Calculated properties

CHGNet 0.3.0 (machine-learned potential) predicts that InGaN₂ [R3m] has a V/N of 14 Å^3/atom.

PET-OMat-S (machine-learned potential) predicts that Si₂CGe [P3m1] has a V/N of 15 Å^3/atom.

r2SCAN meta-GGA gives GeSi₇ [Pm] (uniaxially strained by +1.2% along [001]) a V/N of 21 Å^3/atom.

MACE-MPA-0 (machine-learned potential) predicts that BiGaO₃ [I4/mcm] has a V/N of 12 Å^3/atom.